First-principles data

At the ωB97X-D3(BJ) level, gaseous RuS3⁺ (doublet, rearranged, cation of: ruthenium trisulfide) shows a shortest Ru-S distance of 2.010 Å.